Q: What does HSE06+D3 give for a two-dimensional structure of gallium(III) sulfide in Cmc2_1 (2 monolayers)?
A: The calculated min. direct gap is 2.960 eV.
In the lab, bulk Ga2S3 (α, monoclinic, Cc) shows an optical gap of 3.44 eV.